Calculated properties

Q: What does optB88-vdW//r2SCAN+rVV10 give for the reaction MoO2Cl2 → MoOCl2* + O* on (NH₂ + H)/Si(100)-(2×1) (1 NH₂ and 1 H per dimer, all NH₂ on the same side of the row) (in-plane cell area 1.18 nm²) (remark: r2SCAN+rVV10 missed its lab check on barriers; an approximate top, which may be no true saddle; its electronic state is in doubt)?
A: The transition-state energy relative to the adsorbed state is 0.70 eV and the apparent activation energy relative to the separated reactants is -0.52 eV.

Q: What does optB88-vdW//r2SCAN+rVV10 give for the reaction Ru(PhEt)(Et-chd) → Ru(PhEt)* + Et-chd* (Ru(PhEt)(Et-chd) = (1-ethyl-1,4-cyclohexadiene)(ethylbenzene)ruthenium) on clean Co(0001) (in-plane cell area 1.47 nm²) (remark: r2SCAN+rVV10 missed its lab check on barriers; from a constrained structure, not a true saddle; the adsorbed molecule has a nearly broken bond)?
A: The transition-state energy relative to the adsorbed state is 0.86 eV.

Q: What does rev-vdW-DF2//r2SCAN+rVV10 give for the reaction O-H* + Ru(EtCp)2 → O-Ru(EtCp)* + EtCpH (Ru(EtCp)2 = bis(ethylcyclopentadienyl)ruthenium) on amino-functionalized HfO₂(001) (monoclinic phase, μ-NH₂ coverage 3.8/nm², μ-OH coverage 3.8/nm²) (in-plane cell area 1.06 nm²) (remark: r2SCAN+rVV10 missed its lab check on barriers; a higher saddle may lie on the way; crowded by its periodic images; the slab has a lower form)?
A: The transition-state energy relative to the adsorbed state is 2.34 eV and the apparent activation energy relative to the separated reactants is 1.52 eV.

Q: What does optB88-vdW//r2SCAN+rVV10 give for the reaction Mo(C6H6)(C6H6·H)* + H2 → Mo(C6H6·H)(H2)* + C6H6 (with the co-reactant's H-H bond parted) on methylated amorphous SiO2 (a model of SiOCH), with 2.8 Si-CH3 and 1.4 OH per nm², carrying the product of O-H* + Mo(C6H6)2 → O-Mo(C6H6)(C6H6·H)* (in-plane cell area 1.45 nm²) (remark: not checked against measurements; a lower path may exist; one patch of a glass that a learned potential made; the slab may have a lower form)?
A: The transition-state energy relative to the adsorbed state is 0.78 eV and the apparent activation energy relative to the separated reactants is 0.69 eV.

Task: estimate the optB88-vdW//r2SCAN+rVV10 result for the reaction MoO(OH)(acac)2* + H2 → (MoO(OH)(acac)2·H2)* (with its H-H bond parted) on AlN(0001), with NH2 on three in four of the top Al atoms and NH3 on the rest, carrying the product of N-H* + MoO2(acac)2 → N-MoO(OH)(acac)2* (in-plane cell area 1.00 nm²) (remark: not checked against measurements; the path was followed in a higher electronic state; the polar slab has an unscreened field; the precursor's own reaction is doubtful; the reference surface relaxed to a lower form).
Answer: transition-state energy relative to the adsorbed state 1.73 eV and apparent activation energy relative to the separated reactants 1.55 eV

Q: What does rev-vdW-DF2//r2SCAN+rVV10 give for the reaction Cu(hfac)2 → C10HCuF12O4* + H* (by C-H scission; Cu(hfac)2 = bis(hexafluoroacetylacetonato)copper) on bare Ru(0001) (1.57 nm² cell) (remark: r2SCAN+rVV10 missed its lab check on barriers; crowded by its periodic images; the adsorbed molecule has a nearly broken bond)?
A: The transition-state energy relative to the adsorbed state is 1.42 eV.

Q: What does optB88-vdW//r2SCAN+rVV10 give for the reaction Ru(cymene)(chd) → Ru(cymene)* + chd (Ru(cymene)(chd) = (1,3-cyclohexadiene)(p-cymene)ruthenium) on hydroxylated monoclinic ZrO2(-111), with 4.5 bridging OH per nm² (1.33 nm² cell) (remark: r2SCAN+rVV10 missed its lab check on barriers; a higher saddle may lie on the way; a lower path may exist; an approximate top, which may be no true saddle; crowded by its periodic images; other bonds change too)?
A: The transition-state energy relative to the adsorbed state is 2.28 eV and the apparent activation energy relative to the separated reactants is 0.98 eV.

Q: What does optB88-vdW//r2SCAN+rVV10 give for the reaction [CH3O3S]* + MoCl5 → Cl* + [CH3O3S]MoCl4* at a full inhibitor layer of methanesulfonic acid (bound by MeSO3H → CH3SO3* + ½ H2; 5.6 per nm²) on clean (100)-oriented TiN surface (in-plane cell area 1.78 nm²) (remark: not checked against measurements; from a constrained structure, not a true saddle; the adsorbed precursor is ionized, so this holds only at about one per cell)?
A: The transition-state energy relative to the adsorbed state is 4.64 eV.